Crystal	Symmetry	Theory	Minimum optical phonon frequency ω<sub>min</sub> at the Γ point (imaginary modes negative) [cm⁻¹]
Cr3Si	Fm-3m	PET-OMat-S (machine-learned potential)	182.8